{"compound": "body-centered cubic Ta", "system": "-0.75% (001) biaxial strain", "method": "EAM (force field)", "energy relative to the unstrained cell [meV/atom]": 1.425, "mean in-plane stress, positive in tension [GPa]": -1.679}
{"compound": "D022 TiAl3", "system": "6 GPa", "method": "DFT (PBEsol)", "volume [Å³/atom]": 15}
{"compound": "wurtzite AlN", "space_group": "P63mc, No. 186", "system": "3 GPa", "method": "DFT (PBEsol)", "lattice constant a [Å]": 3.100, "lattice constant c [Å]": 4.956, "density [g/cm³]": 3.301, "mean distance to the nearest neighbour [Å]": 1.882, "shortest distance from Al to its first shell of neighbours [Å]": 1.882, "longest distance from Al to its first shell of neighbours [Å]": 1.895, "observed": "AlN (P63mc) at ambient pressure: a = 3.11, c = 4.982 Å (fully relaxed); AlN (hexagonal, P63mc) at ambient pressure: density = 3.26 g/cm³ (theoretical)"}
{"compound": "strontium zinc antimonide (SrZn2Sb2)", "space_group": "P-3m1, No. 164", "system": "+4.5% biaxial strain in (0001), no Poisson relaxation", "method": "PET-OMAD-S (machine-learned potential)", "energy relative to the unstrained cell [meV/atom]": 33.70, "mean in-plane stress, positive in tension [GPa]": 4.052}